Calculated properties

Calculations on Sc2SbSe [P4/mmm] (at the lattice parameters of In2SbSe) with LDA yield a wavenumber of the lowest-lying optical phonon at the Brillouin zone centre (negative if imaginary) of 50.94 1/cm.

With rVV10, we obtain for ZnSnO3 [C2/m] (remark: doubtful) a hole effective mass m_h* harmonically averaged over directions of 2.460 m₀.

Calculations on Al4SnSiS2 [I-4] with r²SCAN yield a hole effective mass m_h* harmonically averaged over directions of 0.413 m₀.

Calculations on Al7NAs6 [R3] with r²SCAN yield an average volume per atom of 20.5 Å³/atom.